We ran HISS on N_O point defect close to the interface of amorphous Al₂O₃ on amorphous InGa₃Zn₂O₈ (interface 1, depth 0.2 Å into a-InGa₃Zn₂O₈, CN(Al) = 1, CN(Ga) = 1, CN(Zn) = 1) (remark: one site in one model; a nearby site is lower; a lower state of another sort isn't counted; includes a wider rearrangement of the stack; not converged with the cell's size; the same calculation in HSE06 missed its lab check) and found that its effective correlation energy U (charge +3) is 0.41 eV and its effective correlation energy U (charge +2) is 0.74 eV.

When interstitial hydrogen near the SiO₂-on-Si₀.₅Ge₀.₅(001) interface, Si₀.₅Ge₀.₅ strained to Si (on the a-SiO₂ side, 0.6 Å from interface 1, bonds to Si: 1 at charge +1, 1 at charge -1) is calculated with DFT-HSE06 (remark: one site in one model; includes a wider rearrangement of the stack; its rebonding leaves an atom further out short of a bond; this method missed its lab check), the effective correlation energy U (charge 0) is 0.24 eV.